Mo3Si (space group Pm-3n), K migration by the vacancy mechanism, on Mo's site, paired with a vacancy of Mo, rich limits set by the pure elements or spontaneous vacancies, ignoring other compounds by RPBE on r2SCAN geometries (remark: the same calculation in r2SCAN missed its lab check; diffusion in real samples may be far faster) -> activation energy of diffusion with equilibrium vacancies, Mo-rich 3.78 eV, activation energy of diffusion with equilibrium vacancies, Si-rich 3.37 eV
cubic scandium(III) oxide (space group Ia$\bar{3}$, no. 206), N atom occupying an O lattice site (N$_{\mathrm{O}}$), net spin 1 μB at charge 0 and 0 μB at charge -1 by hybrid DFT (HSE06) (remark: such barriers missed their lab check, and real ones can be far lower) -> height of the crossing point above the initial-state minimum in the configuration coordinate diagram, electron capture at q = 0 1.16 eV, Marcus electron-capture barrier, q = 0 1.19 eV, E$_{b}$ (Marcus), hole capture, q = -1 0.23 eV
isolated Pb atom on defective free-standing ML 1H-MoTe$_{2}$ (one V_Te, upper Te sublayer), where it lands from above, in a periodic sheet of 62 atoms by r2SCAN+rVV10 -> highest occupied level relative to vacuum on the atom side -4.97 eV, lowest unoccupied level relative to vacuum on the atom side -4.36 eV
elementary step Ir(CH$_{2}$CHCH$_{2}$)$_{3}$* → Ir(CH$_{2}$CHCH$_{2}$)$_{2}$* + CH$_{2}$CHCH$_{2}$* over Ir(111) in the presence of 3.7 preadsorbed NH species per nm², 1.61 nm² cell by harmonic transition-state theory on rev-vdW-DF2 (remark: this method missed its lab check on clean surfaces' barriers; counts from the reactant's rearranged layer; the top may be too high, as its layer is in a higher form than the reactant's; the search may have missed a lower arrangement of the layer; any barrier to entering the layer is left out; DFT didn't follow the whole path; the saddle is mainly another motion than the bond's breaking; may be too fast, as any rise to the separated fragments isn't counted) -> log10(s$_{r}$) at 300 °C, with s$_{r}$ the reactive sticking coefficient without blocking by the layer -5.3
wurtzite-phase Al$_{0.67}$Sc$_{0.33}$N(0001) layer between two tungsten (110) contacts held at the same potential, 8 cation planes thick, ordered alloy with zigzag chains of the rarer cation, bcc W strained to fit the film, abrupt single-domain model, polarized from bottom to top, with one N moved from the film's outermost layer into the electrode at the top interface, one per 83 Å², neutral cell, planes counted from the interface that the polarization points away from by r2SCAN+rVV10 (remark: not checked against measurements) -> mean cation Bader charge q$_{Bader}$ in cation plane 1 2.18 e, mean cation Bader charge q$_{Bader}$ in cation plane 2 2.22 e, mean cation Bader charge q$_{Bader}$ in cation plane 3 2.23 e, mean cation Bader charge q$_{Bader}$ in cation plane 4 2.23 e, mean cation Bader charge q$_{Bader}$ in cation plane 5 2.23 e, mean cation Bader charge q$_{Bader}$ in cation plane 6 2.22 e
α-quartz SiO2 (space group P3221), Al on Si's site next to interstitial Cu, in its lowest form at each charge by hybrid DFT (HSE06) (remark: the supercell may bias an open shell's anisotropy; not checked against measurements) -> defect level E(+1/0) − E$_{v}$, hydrostatic strain with ΔV/V₀ = -1.5% 2.663 eV, defect level E(+1/0) − E$_{v}$, hydrostatic strain with ΔV/V₀ = +1.5% 2.610 eV, CTL (+1/0) referenced to the valence band edge, -2% in-plane biaxial strain on (001) 2.674 eV, CTL (+1/0) referenced to the valence band edge, +2% in-plane biaxial strain on (001) 2.583 eV, Fermi level above E$_{V}$ at which the stable charge state changes between +1 and 0, for the lowest-energy defect orientation at -1% strain under uniaxial stress along [100] 2.654 eV, Fermi level above E$_{V}$ at which the stable charge state changes between +1 and 0, for the lowest-energy defect orientation at +1% strain under uniaxial stress along [100] 2.640 eV
indium monoarsenide (InAs) (space group F$\bar{4}$3m, no. 216), in uniaxial strain normal to (110), lateral lattice held by RPBE (remark: not checked against measurements) -> uniaxial-strain ideal strength σ$_{ideal}$ at the first Cauchy stress maximum 8.40 GPa, engineering strain corresponding to the ideal tensile strength 24 %
amorphous In-Ga oxide (In:Ga = 2:1), O atom (bonded to 1 In and 2 Ga; 2.86 Å from the defect) at an O vacancy (charge 0; the missing O was bonded to 2 In and 1 Ga; nearest metals In at 1.6 Å, Ga at 1.7 Å, In at 2.6 Å, In at 3.3 Å and In at 3.6 Å) by DFT (r2SCAN) (remark: not checked against measurements; a learned potential made the glass; with the core hole its sign may differ) -> O 1s binding energy shift without final-state effects, relative to the O average in the defect-free film -0.37 eV, ΔE$_{B}$(O 1s, initial state) with respect to the same site in the defect-free cell 0.01 eV
4H-carborundum, defect pair of an As atom occupying a Si lattice site and a F atom occupying a C lattice site (As$_{\mathrm{Si}}$–F$_{\mathrm{C}}$), 4H polytype, charge +1, spin 1/2, on the hexagonal site of Si and the quasi-cubic site of C, about C1 symmetry, nucleus: Si with 3 C at 1.86 to 1.88 Å, with the most spin by DD-PBE0 on HSE06 geometries (remark: the isotropic part lacks core polarization) -> A$_{iso}$(²⁹Si) -376 MHz, ²⁹Si dipolar hyperfine coupling T (A∥ = a$_{iso}$ + 2T) -57.7 MHz
amorphous InGaZnO4 (cooled at 3 K/ps), In atom (with a share of the trapped electrons; neighbours O at 2.20, 2.27, 2.28, 2.29 and 2.41 Å; nearest metal Ga at 2.86 Å; 1.78 Å from the defect) at an O vacancy with one H 2.3 Å away (charge -1; as H on metal; the missing O was bonded to 2 In and 1 Ga; the metals nearest to the vacant site are Ga at 1.4 Å, In at 1.8 Å, In at 2.2 Å, Ga at 3.3 Å and Zn at 3.5 Å) by DFT (r2SCAN) (remark: not checked against measurements; a learned potential made the glass; metals trap two of the electrons, and in HSE06 such forms are almost never as stable as charge +1; without the cell's charged background, about 0.2 eV higher per unit of positive charge; with the core hole its sign may differ) -> In 1s binding energy shift without final-state effects, relative to the In average in the defect-free film 0.59 eV, ΔE$_{B}$(In 1s, initial state) with respect to the same site in the defect-free cell 0.45 eV
aqueous cleavage of the Hf-O bond in Hf(OH)$_{3}$-OZr(OH)$_{3}$ (cluster model of doped or mixed HfO$_{2}$) by HF with H$_{3}$O⁺, 3 further explicit waters, etchant at 1 mol/L, its parts already together, an alternative to the lowest path found, a path on which the metal first binds the new group by ωB97M-V/C-PCM//B3LYP-D4 (remark: this method missed its lab check; the metal has fewer neighbors than in many solids, so may react far more easily than its film; the metal may hold too few waters; ωB97M-V's barriers on metals are below measured ones; forms with a further bridge, which can be much lower, were left out) -> largest free energy barrier at 25 °C measured from the reactants or any preceding minimum 71.5 kJ/mol
amorphous InZnO_x (In/Zn = 1/5), O atom (bonded to 1 In and 3 Zn; 3.81 Å from the defect) at an O vacancy holding two H (charge 0; as two H on metals; the missing O was bonded to 2 In and 2 Zn; nearest metals Zn at 2.1 Å, Zn at 2.1 Å, In at 2.2 Å, In at 2.8 Å and Zn at 3.2 Å) by DFT (r2SCAN) (remark: not checked against measurements; a learned potential made the glass; with the core hole its sign may differ) -> O 1s binding energy shift without final-state effects, relative to the O average in the defect-free film 0.10 eV, ΔE$_{B}$(O 1s, initial state) with respect to the same site in the defect-free cell 0.01 eV
cubic yttrium(III) oxide (space group Ia$\bar{3}$, no. 206), defect pair of a N atom occupying an O lattice site and a missing Y atom (N$_{\mathrm{O}}$–v$_{\mathrm{Y}}$), charge -1, spin 1/2, on the Y site with 6 O at a mean 2.28 Å, about C1 symmetry, nucleus: Y with 5 O at 2.14 to 2.29 Å, 3.48 Å from the atom with the most spin by hybrid DFT (HSE06) (remark: this charge is never the stable one) -> ∫(ρ↑ − ρ↓) dV over the atom's Voronoi cell 0.005 electrons, atomic p spin population ρ$_{p}$ (PAW sphere) 0.001 electrons, d-orbital spin population in the atom's PAW sphere 0.001 electrons
bare Si$_{0.5}$Ge$_{0.5}$(100) slab with surface dimers buckled in a p(2 × 2) pattern, S atom (in F3S; bonded to 3 F, and to Ge of the surface) of reacted SF6 (split into F3S (on Ge), F (on Ge) and 2 × F (on Si)), coverage 0.82 per nm² by r2SCAN ΔSCF on r2SCAN+rVV10 geometries (remark: not checked against measurements; one random arrangement of the alloy; other products may be lower) -> initial-state contribution to the S 2p3/2 core-level shift relative to S bonded to 6 F in gas-phase SF$_{6}$ -5.87 eV
c-boron monoarsenide, Sc atom occupying a B lattice site (Sc$_{\mathrm{B}}$), in the growth that favours it most, with chemical potentials relative to the elements of -3.19 eV for Sc and -0.24 eV for B by r2SCAN with HSE06 band edges (remark: not converged with the cell's size; not checked against measurements) -> formation energy at the VBM for charge state +2 5.26 eV, formation energy at the VBM for charge state +1 5.32 eV, formation energy at the VBM for charge state 0 5.52 eV, formation energy at the VBM for charge state -1 7.57 eV, E$_{form}$ (E$_{F}$ at midgap) 5.52 eV
ordered Ga$_{0.75}$Al$_{0.25}$P (space group P$\bar{4}$3m, no. 215), interstitial W atom (W$_{\mathrm{i}}$), an ordered alloy by DD-RSH-CAM (remark: a lower state may be missing; this method missed its lab check on levels) -> free-to-bound emission linewidth at 300 K (hole capture in charge state 0) 0.22 eV
SrHfO$_{3}$-based perovskite alloy with 1 Al on the Hf sublattice and 1 F on the O sublattice per 8 formula units, lowest arrangement found, stress-free, space group P1, pseudocubic axes a ≤ b ≤ c by DFT (LDA) (remark: the same calculation in r2SCAN+rVV10 missed its lab check) -> soft TO mode frequency for E ∥ c 188 1/cm, fraction of the c-axis ionic permittivity due to the soft mode 0.10
diffusion of the Co self-interstitial along the coincidence interface of Si-terminated CoSi2(111) with N-terminated WC-type TaN(0001), matched at 7:12 surface cells, rotated by 10.9°, TaN strained by -2.2% and -2.2% by DFT-PBEsol (remark: the same calculation in r2SCAN missed its lab check; an idealized interface; not relaxed in its magnetic state; a lower structure may exist; the clean interface may be only metastable) -> E$_{segr}$ vs the same defect in bulk CoSi$_{2}$ (<0 = bound) -0.12 eV
Zn_Ni in NiAl(100) (Al-terminated, site depth 1.4 Å) by rev-vdW-DF2 (remark: this method missed its lab check on pure metals; the clean slab may be magnetic) -> energy to replace one nickel atom with zinc, using solid zinc and ferromagnetic solid nickel as reservoirs 1.52 eV
hafnium(III) nitride (HfN) (space group Fm$\bar{3}$m, no. 225), freestanding [111]-oriented nanowire, 0.61 nm in diameter,, 20 atoms per repeat, as Hf10N10 by PBEsol on rescaled r2SCAN geometries (remark: not checked against measurements; partly reconstructed from the ideal cut) -> formation energy per atom relative to the parent bulk crystal at 0 K 1.377 eV atom⁻¹, excess energy per unit nominal surface area at 0 K 2.97 J m⁻²
trinickel aluminide (Ni$_{3}$Al) (space group Pm$\bar{3}$m, no. 221), L12 structure, in tension along [100], other stresses relaxed by DFT (r2SCAN) (remark: the same calculation in PBEsol missed its lab check; in PBEsol an instability sets in before the peak) -> ideal strength in tension (first peak of the true stress vs. strain curve) 36.2 GPa
non-crystalline In–Ga–Zn oxide with [In]:[Ga]:[Zn] = 1:3:6, O atom (bonded to 2 Ga and 1 Zn; 2.72 Å from the defect) at interstitial H (charge -1; as a hydroxyl; nearest metals Zn at 2.4 Å, Ga at 2.4 Å, Ga at 2.6 Å, Ga at 2.8 Å and Zn at 3.1 Å) by DFT (r2SCAN) (remark: such values missed their lab check; a learned potential made the glass; metals trap two of the electrons, and in HSE06 such forms are almost never as stable as charge +1) -> ¹⁷O QCC (C_Q) 4.97 MHz, quadrupole asymmetry parameter η 0.47
bare AlN (10$\bar{1}$0) substrate, O atom (bonded to C, and to Al of the surface; O-C 1.19 Å, O-surface Al 1.97 Å) of intact adsorbed CoCp(CO)2, coverage 1.08 per nm² by r2SCAN+rVV10 -> height h above the top non-H atom of the adsorbate-free slab 1.7 Å
gas-phase dissociative ionization e⁻ + Hf(OMe)4(NMe3) → Hf(OMe)3(NMe3)⁺ + OCH3 + 2 e⁻ by ωB97M-V//ωB97X-D3(BJ) (remark: not checked against measurements) -> reaction threshold energy from thermochemistry at 0 K 9.00 eV
amorphous In-Ga-Zn oxide (In:Ga:Zn = 3:2:1), Ga atom (bonded to 5 O; 2.49 Å from the defect) at interstitial H (charge +1; as a hydroxyl; nearest metals Ga at 2.5 Å, In at 2.6 Å, In at 2.8 Å, In at 3.1 Å and In at 3.3 Å) by HSE06 on r2SCAN geometries (remark: such values missed their lab check; a learned potential made the glass) -> ⁷¹Ga C_Q -14.5 MHz
ruthenium monosilicide (RuSi) (space group Pm$\bar{3}$m, no. 221), in shear on (112) along [11-1], other stresses relaxed by DFT (r2SCAN) -> frequency of the softest non-translational phonon mode in a small supercell under 7% shear strain (negative values denote imaginary modes) 3.16 THz, frequency of the softest non-translational phonon mode in a small supercell under 10.5% shear strain (negative values denote imaginary modes) 1.40 THz
adsorbate-free (111) surface of CoSi$_{2}$ with Si/Co/Si as its top three atomic layers, intact adsorbed NiCp2, coverage 0.91 per nm² by r2SCAN on r2SCAN+rVV10 geometries (remark: partly dissociated, with a bond stretched by over 18%) -> WF after adsorption 3.92 eV
gas-phase dissociative ionization e⁻ + ScEt2(NH2) → ScEt2⁺ (rearranged) + NH2 + 2 e⁻ by ωB97M-V//ωB97X-D3(BJ) (remark: not checked against measurements) -> reaction threshold energy from thermochemistry at 0 K 9.71 eV
non-crystalline In–Ga–Zn oxide with [In]:[Ga]:[Zn] = 3:1:1, In atom (bonded to 5 O; 2.62 Å from the defect) at interstitial H (charge -1; as a hydroxyl; nearest metals Zn at 2.5 Å, In at 2.6 Å, In at 2.6 Å, Ga at 2.6 Å and In at 2.9 Å) by DFT (r2SCAN) (remark: such values missed their lab check, which had only other elements; a learned potential made the glass; metals trap two of the electrons, and in HSE06 such forms are almost never as stable as charge +1; includes a lasting rearrangement of the glass) -> ¹¹⁵In nuclear quadrupole coupling constant (C_Q) -345 MHz, quadrupole asymmetry parameter η 0.29
bare Cu(100), Si atom (bonded to 2 N and 2 C) of intact adsorbed SiMe2(NMe2)2, coverage 0.99 per nm² by r2SCAN+rVV10 -> d(Si–N) 1.78 Å, shortest Si-C bond distance 1.85 Å, longest Si–C bond 1.87 Å, height h above the top non-H atom of the adsorbate-free slab 3.2 Å
Mn_Ni at the (111) twin boundary of MnP-type NiSi, one solute atom per 1.14 nm² by RPBE (remark: not checked against measurements) -> minimum segregation energy over all sites, relative to a substitutional site in bulk NiSi (negative if bound) -0.08 eV
GaAs(100)-(2×2), ending in As-S pairs, recoil ejection of As from the surface, kick along the outward normal to the As atom, which has 2 As-Ga and 1 As-S bonds to the surface and is outermost, 1.28 nm² cell at 0 K by DFT (r2SCAN) (remark: not checked against measurements) -> unrelaxed removal energy of neutral As (all atoms fixed) 5.08 eV